## a free-standing (111) film of 6 cation layers cut from polar orthorhombic (Pca21) HfO2, polar axis c, with 1 × (OH⁻ added on the positive face and H⁺ added on the negative face), doped with 1 Si for Hf per 45 Å² cell, dopants in the outermost cation layer at the polarization's negative face
LDA on r²SCAN+rVV10 geometries results
remark: not checked against measurements; includes a lasting rearrangement of the host
Si dopant formation energy with α-cristobalite as the source and m-HfO2 as the sink: 0.558 eV per Si